First-principles data

We ran DFT-HSE06 on orthorhombic ZnCdGe4O10 [Amm2] (-2.4% biaxial strain in the (001) plane, other dimensions held) and found that its calculated band gap is 3.1 eV.
When orthorhombic ZrGeO4 [Pmn21] is calculated with DFT-PBEsol, the density is 5.689 g/cm³, the mean distance to the nearest neighbour is 1.943 Å, the lattice constant a is 3.094 Å, the lattice constant b is 9.316 Å, the lattice constant c is 4.615 Å and the mean distance from the Zr site to its 6 nearest neighbours is 2.077 Å.
We ran DFT-PBEsol on tetragonal Zr2CaBaO6 [I-42m] (on the lattice of SrCaZr2O6) and found that its hole mass (harmonic mean over directions) is 1.245 m_e.
We ran PET-OMAD-S (machine-learned potential) on W6PtAl [Pm-3] and found that its lowest optical phonon at the zone centre (negative if imaginary) is 91.69 cm⁻¹.
We ran DFT-r2SCAN on hcp La and found that its density of states within about 0.2 eV of the Fermi level is 1.888 states/eV per atom and its mean Fermi velocity is 3.557 10⁵ m/s.
We ran DFT-r2SCAN on Pb3HfSn2O9 [Cmmm] (remark: doubtful) and found that its mean electron mass is 0.32 m_e.
When ScGaTe2H2 [Pmm2] is calculated with DFT (LDA) (remark: doubtful: the k-mesh, or the interpolation on it, may be too coarse), the density of states within about 0.2 eV of the Fermi level is 0.214 states/eV per atom.
We ran optB86b-vdW on cubic SnRe3C [Pm-3m] and found that its energy of formation is 0.5 eV/atom.